A Zn atom (bonded to 4 O; 3.33 Å from the defect) at an O vacancy holding two H (charge +2; as one H on metal and a hydroxyl; the missing O was bonded to 2 Ga and 1 Zn; nearest metals Ga at 1.7 Å, Zn at 2.0 Å, Ga at 2.9 Å, Zn at 3.0 Å and Ga at 3.3 Å) in a-Ga-Zn-O (cation ratio Ga:Zn = 1:5) was studied in DFT (r2SCAN) (remark: not checked against measurements; a learned potential made the glass; without the cell's charged background, about 0.2 eV higher per unit of positive charge; with the core hole its sign may differ), where its initial-state zinc 1s core-electron binding energy minus its mean value in the film without defects equals 0.18 eV and its initial-state contribution to the Zn 1s binding energy shift, referenced to the same atom with no defect present equals 0.05 eV.
A Zn atom (bonded to 4 O; 1.86 Å from the defect) at an O vacancy (charge +2; the missing O was bonded to 4 Zn; nearest metals Zn at 1.9 Å, Zn at 2.0 Å, Zn at 2.1 Å, Zn at 2.9 Å and Zn at 3.3 Å) in a-In-Zn-O (cation ratio In:Zn = 1:5) was studied in DFT (r2SCAN) (remark: not checked against measurements; a learned potential made the glass; without the cell's charged background, about 0.2 eV higher per unit of positive charge; with the core hole its sign may differ), where its initial-state zinc 1s core-electron binding energy minus its mean value in the film without defects equals 0.33 eV and its initial-state contribution to the Zn 1s binding energy shift, referenced to the same atom with no defect present equals 0.16 eV.